Calculated properties

Compound  Symmetry  Case  Method  Strain energy [meV atom⁻¹]  Uniaxial stress (tension positive) [GPa]
KRbCd2Ir2Cl12  C2, #5  uniaxial strain ε = +2% along [100]  DFT (PBEsol)  0.283  0.267
Sn5SSe3Te  I4mm, #107  uniaxial strain ε = -1% along [001]  SOGGA11  1.724  -1.843